Computed values

Formula; Symmetry; observed; Functional; Remark; Energy of formation [eV per atom]
ordered Mg0.5Hg0.5Te; P3m1; -; rev-vdW-DF2; doubtful: it includes the strain energy of another functional's geometry; -0.46
K6AsBi; P-6m2; -; r²SCAN+rVV10; doubtful: it includes the strain energy of another functional's geometry; -0.47
NbPt3S8; P-3m1; -; r²SCAN+D3(BJ); -; -0.60
RhBaTeO6; P312; -; GGA-PBEsol; -; -1.52
SnZnCa; F-43m; -; optB88-vdW; doubtful: it includes the strain energy of another functional's geometry; -0.48
baryte (barium sulfate); -; formation enthalpy -1466.2 kJ/mol (298 K); GGA-PBEsol; -; -2.36
AlLaGe2; P-3m1; -; HSE; -; -0.62
Ni4Co4FeMn; Pmm2; -; GGA-PBEsol; doubtful; 0.01